First-principles data

Q: What does DFT (r2SCAN) give for Na4PaU3N8 (R-3m)?
A: The net magnetic moment is 0.06 μB per atom.

Q: What does DFT (r2SCAN) give for BaCuVS3 (Cmcm)?
A: The net magnetic moment is 0.33 μB per atom.

Q: What does r²SCAN+rVV10 give for Rb3TlPu2Te6 (C2/m)?
A: The net magnetic moment is 0.00 μB per atom.

Task: estimate the r²SCAN+U result for CrTcO4Cl (P-1).
Answer: net magnetic moment 0.00 μB per atom

Task: estimate the r²SCAN+U result for Ra3U4O12 (C2/m).
Answer: net magnetic moment 0.00 μB per atom

Q: What does DFT (r2SCAN) give for Co4SnS8 (F-43m)?
A: The net magnetic moment is 0.00 μB per atom.

Task: estimate the r²SCAN+U result for CaLaCrTaO6 (Pc).
Answer: net magnetic moment 0.00 μB per atom

Q: What does r²SCAN+U give for CuUF6 (P-1)?
A: The net magnetic moment is 0.12 μB per atom.

Q: What does r²SCAN+U give for NaPbFeO4 (Pmc21)?
A: The net magnetic moment is 0.00 μB per atom.

Q: What does r²SCAN+U give for Rb3Ba2NpO6 (C2/m)?
A: The net magnetic moment is 0.17 μB per atom.

Q: What does r²SCAN+rVV10 give for MgPuI4 (P2/m)?
A: The net magnetic moment is 1.00 μB per atom.

Q: What does r²SCAN+U give for Ti13O22 (P-1)?
A: The net magnetic moment is 0.00 μB per atom.

Q: What does DFT (r2SCAN) give for W13Mn3 (Amm2)?
A: The net magnetic moment is 0.39 μB per atom.

Task: estimate the r²SCAN+U result for Hg2NiPoO6 (R-3).
Answer: net magnetic moment 0.00 μB per atom

Q: What does DFT (r2SCAN) give for MgTaFe4 (F-43m)?
A: The net magnetic moment is 1.19 μB per atom.

Q: What does r²SCAN+U give for K2NiNp3O12 (P-1)?
A: The net magnetic moment is 0.17 μB per atom.